Computed values

r2SCAN meta-GGA gives MnCoP2 (space group Pmn21) a product of resistivity and electron mean free path along the least favourable axis of 82.9 ×10⁻¹⁶ Ω m². r2SCAN meta-GGA gives AsCuPtSe2 (space group Cmc21) a product of resistivity and electron mean free path along the least favourable axis of 165 ×10⁻¹⁶ Ω m². r2SCAN meta-GGA predicts that Ir6Ti5V (space group Immm) has a product of resistivity and electron mean free path along the least favourable axis of 36.3 ×10⁻¹⁶ Ω m². r2SCAN meta-GGA predicts that CaCuGa (space group Pnma) has a product of resistivity and electron mean free path along the least favourable axis of 23.9 ×10⁻¹⁶ Ω m². r2SCAN meta-GGA gives TiPdIn (space group Cmcm) a product of resistivity and electron mean free path along the least favourable axis of 30.1 ×10⁻¹⁶ Ω m². r2SCAN meta-GGA gives Ag5Au2Ba4 (space group P2/m) a product of resistivity and electron mean free path along the least favourable axis of 101 ×10⁻¹⁶ Ω m². r2SCAN meta-GGA predicts that Al2Pd2Sr (space group I4/mmm) has a product of resistivity and electron mean free path along the least favourable axis of 28.7 ×10⁻¹⁶ Ω m². r2SCAN meta-GGA gives Ga3La2Rh2 (space group C2/m) a product of resistivity and electron mean free path along the least favourable axis of 22.5 ×10⁻¹⁶ Ω m². r2SCAN meta-GGA predicts that niobium-germanium (space group I-4) has a product of resistivity and electron mean free path along the least favourable axis of 53.7 ×10⁻¹⁶ Ω m². r2SCAN meta-GGA gives HfNiPd (space group I4mm) a product of resistivity and electron mean free path along the least favourable axis of 17.1 ×10⁻¹⁶ Ω m². r2SCAN meta-GGA predicts that AgPt3Sn4Y2 (space group P-4m2) has a product of resistivity and electron mean free path along the least favourable axis of 16.0 ×10⁻¹⁶ Ω m². r2SCAN meta-GGA gives Al2CoHf2Ir2Mg (space group P-4m2) a product of resistivity and electron mean free path along the least favourable axis of 29.7 ×10⁻¹⁶ Ω m².